Simulation summary

- CuNi₄O₈ (No. 8): r2SCAN+U (remark: the magnetic order is undecided) magnetic moment per atom 0.08 μB/atom
- NaReO₃ (No. 2): r2SCAN meta-GGA magnetic moment per atom 0.00 μB/atom
- YOs₂B₂ (No. 70): r2SCAN meta-GGA magnetic moment per atom 0.00 μB/atom
- U2Ta6N7 (Fm-3m): r2SCAN meta-GGA magnetic moment per atom 0.00 μB/atom
- Li3ScF6 (C2): r2SCAN meta-GGA magnetic moment per atom 0.00 μB/atom
- LiCu₃Se₃ (No. 148): r2SCAN+rVV10 magnetic moment per atom 0.00 μB/atom
- MnFe₂O₄ (manganese ferrite) (No. 12): r2SCAN+U (remark: the magnetic order is undecided) magnetic moment per atom 0.36 μB/atom; vs experiment: MnFe2O4 (spinel, Fd-3m): saturation moment per atom 0.643 μB
- Hf(TeO₃)₂ (No. 14): DFT (PBE) magnetic moment per atom 0.00 μB/atom
- Mg₇Zn₆ (No. 191): r2SCAN meta-GGA magnetic moment per atom 0.00 μB/atom
- K₂Mg(CO₃)₂ (potassium magnesium carbonate) (No. 164): r2SCAN+rVV10 magnetic moment per atom 0.00 μB/atom
- Mn₂GeO₄ (manganese orthogermanate) (No. 63): r2SCAN+U magnetic moment per atom 0.00 μB/atom
- Rb2LiMoCl6 (R3): r2SCAN meta-GGA (remark: the magnetic order is undecided) magnetic moment per atom 0.10 μB/atom
- LiCuNbO₄ (No. 15): r2SCAN+D4 magnetic moment per atom 0.00 μB/atom
- Be₃B₂O₆ (No. 8): r2SCAN meta-GGA magnetic moment per atom 0.00 μB/atom
- Mg4Ni6SiP (R-3m): DFT (PBEsol) magnetic moment per atom 0.00 μB/atom
- K₄Au₇Sn₂ (No. 166): r2SCAN meta-GGA magnetic moment per atom 0.00 μB/atom
- CsCrF₃ (No. 140): DFT (PBE) magnetic moment per atom 0.00 μB/atom
- NH₃Br (No. 160): r2SCAN+D4 magnetic moment per atom 0.00 μB/atom
- TaNiP₂ (No. 62): r2SCAN meta-GGA magnetic moment per atom 0.00 μB/atom
- BaAu (Pnma): r2SCAN meta-GGA magnetic moment per atom 0.00 μB/atom
- ordered LiEuSb₀.₅As₀.₅ (No. 11): r2SCAN meta-GGA magnetic moment per atom 2.33 μB/atom
- Hf₂FeSi₂ (No. 71): r2SCAN meta-GGA magnetic moment per atom 0.00 μB/atom
- Ag₃Mg₂F₇ (No. 139): r2SCAN meta-GGA magnetic moment per atom 0.00 μB/atom
- PtHg₄ (No. 229): DFT (PBE) magnetic moment per atom 0.00 μB/atom